DFT results

CaPd<sub>3</sub>Rh<sub>4</sub>O<sub>12</sub> (space group Im-3) was studied in r2SCAN meta-GGA, where its E<sub>form</sub> equals -1.04 eV atom⁻¹.
Within r2SCAN meta-GGA, BaPtZn2 (space group Cmcm) is found to have a real dielectric function ε<sub>1</sub>(633 nm) of -8.6 and a dielectric loss factor ε″ at 633 nm wavelength of 16.
Within r2SCAN meta-GGA, Ca<sub>2</sub>Mn<sub>2</sub>N<sub>3</sub> (space group C2/m) is found to have a reflectivity (450 nm) of 34 %, a reflectivity (550 nm) of 36 %, a reflectivity (633 nm) of 40 % and a reflectivity (650 nm) of 40 %.
Nb<sub>3</sub>Mn<sub>8</sub>Ga (space group R3m) was studied in r2SCAN meta-GGA, where its d<sub>NN</sub>(Mn–Mn) equals 2.43 Å, its minimum niobium–manganese bond distance d<sub>min</sub> equals 2.84 Å and its minimum manganese–gallium bond distance d<sub>min</sub> equals 2.87 Å.